Computed values

With r²SCAN+rVV10, we obtain for one Cd atom on free-standing monolayer 1H-WSe2 with one Se vacancy in the upper face (where it lands from above) a Cd Bader charge of 0.38 e, a site-projected moment of Cd (Hirshfeld scheme) of 0.17 Bohr magnetons, a total spin moment M_tot of 2 Bohr magnetons and a nearest-neighbor Cd–W distance of 2.82 Å.